When a pair of substitutional Mn and Si atoms on the Cu sublattice of cubic copper [Fm-3m] (3.59 Å pair in a 108-site cell, parent sites 3.57 Å apart, 4 host atoms common to both first shells) is calculated with r2SCAN, the Mn magnetic moment is 3.94 μ_B and the Si magnetic moment is 0.00 μ_B.
We ran optB86b-vdW on r²SCAN geometries on Mn diffusing by the vacancy mechanism in hexagonal vanadium nitride [P-6m2] (substituting for V, as a complex with a vacant V site) and found that its magnetic moment of Mn in the lowest-energy state is 1.82 μ_B.
When Mn migration by the vacancy mechanism in ZrSi2 [Cmcm] (on Zr's site, paired with a vacancy of Zr, axes c < a < b) is calculated with optB86b-vdW on r²SCAN geometries, the μ(Mn) at the transition state is 2.11 μ_B.
When the manganese–oxygen pair, where manganese replaces aluminum and oxygen is displaced from the center of a vacant nickel site, in cubic nickel monoaluminide [Pm-3m] (CsCl-type structure, 108-site supercell, pair separation 3.24 Å, ideal site separation 2.48 Å, 1 shared host neighbour(s), O coordinated by 4 Al and 1 Ni) is calculated with r2SCAN, the Mn magnetic moment is 3.86 μ_B and the O magnetic moment is 0.00 μ_B.